Calculated properties

[PBEsol] TiMo2NbO8 [Immm]: ρ = 5.804 g/cc, mean nearest-neighbor separation = 1.975 Å, a = 5.753 Å, lattice constant b = 6.698 Å, unit-cell edge length c = 6.840 Å, average distance from the Mo site to its 6 nearest neighbors = 2.022 Å
[PBEsol] CuAl [Pm-3m]: ρ = 5.776 g/cc, mean nearest-neighbor separation = 2.566 Å, a = 2.964 Å, average distance from the Al site to its 8 nearest neighbors = 2.566 Å [experiment: CuAl (η, C2/m): density = 5.31 g/cm³]
[PBEsol] MoB2 [P63/mmc]: ρ = 7.223 g/cc, mean nearest-neighbor separation = 1.930 Å, a = 3.000 Å, unit-cell edge length c = 13.87 Å, average distance from the Mo site to its 10 nearest neighbors = 2.328 Å [experiment: MoB2 (phase not stated): density = 7.78 g/cm³ (X-ray density)]
[PBE] C7Si [P3m1]: ρ = 3.387 g/cc, mean nearest-neighbor separation = 1.583 Å, a = 2.668 Å, unit-cell edge length c = 8.919 Å, average distance from the C site to its 4 nearest neighbors = 1.631 Å
[PBE] Ba2GaTaO6 [P4/mmm]: ρ = 7.569 g/cc, mean nearest-neighbor separation = 2.157 Å, a = 4.051 Å, unit-cell edge length c = 8.306 Å, average distance from the Ta site to its 5 nearest neighbors = 2.005 Å
[PBE] HfZrGe2O8 [I-4m2]: ρ = 6.279 g/cc, mean nearest-neighbor separation = 1.826 Å, a = 6.744 Å, unit-cell edge length c = 6.314 Å, average distance from the Ge site to its 4 nearest neighbors = 1.764 Å
[PBE] SiIn [Pm-3m]: ρ = 5.567 g/cc, mean nearest-neighbor separation = 3.025 Å, a = 3.493 Å, minimum pair distance r_min around In sites = 3.025 Å
[PBE] ScCoGa5 [P4/mmm]: ρ = 6.581 g/cc, mean nearest-neighbor separation = 2.576 Å, a = 4.145 Å, unit-cell edge length c = 6.645 Å, average distance from the Sc site to its 12 nearest neighbors = 2.905 Å